First-principles data

r²SCAN+rVV10 predicts that the (121) surface of RhIr4 in I4/m has a workfunction of 5.55 eV.

vdW-DF3-opt2 predicts that a (010)-oriented surface of orthorhombic hafnium pentatelluride in Cmcm has a workfunction of 4.73 eV.

r2SCAN meta-GGA predicts that a (110)-oriented surface of orthorhombic Ag2 Ga1 Sr1 in Pnma has a workfunction of 3.06 eV.

r²SCAN+rVV10 gives the (118) surface of YIr2In7 in I4/mmm a workfunction of 4.24 eV.

r2SCAN meta-GGA predicts that a (10-10)-oriented surface of hexagonal Al1 Fe3 Sc2 in P63/mmc has a workfunction of 3.61 eV.

DFT (PBEsol) predicts that a (110)-oriented surface of CsCl-type LiPd in Pm-3m has a workfunction of 3.97 eV.

r²SCAN+rVV10 predicts that a (10-11)-oriented surface of rhombohedral Pt2 Sr3 in R-3 has a workfunction of 2.81 eV.

r²SCAN+rVV10 gives a (0001)-oriented surface of trigonal Al2 Ce1 Ge2 in P-3m1 a workfunction of 4.25 eV.

r2SCAN meta-GGA gives a (20-1)-oriented surface of monoclinic Ni2 Ru1 Sc8 in C2/m (spin polarization neglected) a workfunction of 3.21 eV.

r²SCAN+rVV10 gives a (10-1)-oriented surface of monoclinic Sn1 Te5 in P2/m a workfunction of 4.71 eV.

r2SCAN meta-GGA gives a (100)-oriented surface of tetragonal Al2 Ca1 Zn2 in I4/mmm a workfunction of 4.03 eV.

r2SCAN meta-GGA gives the (101) surface of LuPtP in Pnma a workfunction of 2.93 eV.

r2SCAN meta-GGA gives a (10-10)-oriented surface of hexagonal Ga3 Ir1 Ti2 in P63/mmc a workfunction of 4.03 eV.

r2SCAN meta-GGA predicts that the (010) surface of FeSbTe in P21/c has a workfunction of 4.61 eV.

r2SCAN meta-GGA gives a (001)-oriented surface of monoclinic H2 N1 V8 in C2/m a workfunction of 4.48 eV.

r2SCAN meta-GGA gives a (010)-oriented surface of orthorhombic Mg1 N5 Ti4 in Immm a workfunction of 2.75 eV.

r²SCAN+rVV10 predicts that a (100)-oriented surface of cubic As5 Re4 S4 in F-43m has a workfunction of 4.86 eV.

r2SCAN meta-GGA gives a (112)-oriented surface of tetragonal Al12 Li1 in I4/mmm a workfunction of 4.10 eV.

r2SCAN meta-GGA gives a (111)-oriented surface of orthorhombic Fe1 Ge1 Mn4 in Cmmm a workfunction of 3.75 eV.

r2SCAN meta-GGA gives a (101)-oriented surface of orthorhombic Cu5 Ga3 La2 in Ibam a workfunction of 3.66 eV.

r2SCAN meta-GGA gives a (103)-oriented surface of tetragonal Ru1 V2 in I4/mmm a workfunction of 4.67 eV.

r2SCAN meta-GGA predicts that a (221)-oriented surface of CsCl-type LaAg has a workfunction of 2.76 eV.

r2SCAN meta-GGA gives a (010)-oriented surface of monoclinic C3 Hf4 in C2/c a workfunction of 3.33 eV.

r²SCAN+rVV10 predicts that a (10-14)-oriented surface of rhombohedral In1 S1 Sc2 in R-3m has a workfunction of 3.46 eV.